Simulation summary

[binary-encounter-Bethe (BEB) theory on G0W0 levels//ωB97X-D3(BJ)] gaseous SnMe3(OSiMe3), name: trimethyl(trimethylsiloxo)tin (remark: not checked against measurements): total electron-impact ionization cross section at 10 eV = 0.0355 Å², total electron-impact ionization cross section at 12 eV = 0.922 Å², total electron-impact ionization cross section at 15 eV = 3.78 Å², total electron-impact ionization cross section at 20 eV = 10.7 Å², total electron-impact ionization cross section at 30 eV = 20.2 Å², total electron-impact ionization cross section at 50 eV = 27.4 Å²
[binary-encounter-Bethe (BEB) theory on G0W0 levels//ωB97X-D3(BJ)] gaseous InH2(OiPr), name: dihydrido(isopropoxo)indium (remark: not checked against measurements): total electron-impact ionization cross section at 10 eV = 0.0438 Å², total electron-impact ionization cross section at 12 eV = 0.559 Å², total electron-impact ionization cross section at 15 eV = 2.21 Å², total electron-impact ionization cross section at 20 eV = 5.72 Å², total electron-impact ionization cross section at 30 eV = 10.7 Å², total electron-impact ionization cross section at 50 eV = 14.9 Å²
[binary-encounter-Bethe (BEB) theory on G0W0 levels//ωB97X-D3(BJ)] gaseous CuCl(PMe3), name: chloro(trimethylphosphine)copper (remark: not checked against measurements): total electron-impact ionization cross section at 10 eV = 0.263 Å², total electron-impact ionization cross section at 12 eV = 1.18 Å², total electron-impact ionization cross section at 15 eV = 2.94 Å², total electron-impact ionization cross section at 20 eV = 6.87 Å², total electron-impact ionization cross section at 30 eV = 12.9 Å², total electron-impact ionization cross section at 50 eV = 18.1 Å²
[binary-encounter-Bethe (BEB) theory on G0W0 levels//ωB97X-D3(BJ)] gaseous SeBr3, name: selenium tribromide (remark: not checked against measurements): total electron-impact ionization cross section at 10 eV = 0.104 Å², total electron-impact ionization cross section at 12 eV = 1.27 Å², total electron-impact ionization cross section at 15 eV = 4.29 Å², total electron-impact ionization cross section at 20 eV = 8.82 Å², total electron-impact ionization cross section at 30 eV = 14.1 Å², total electron-impact ionization cross section at 50 eV = 17.4 Å²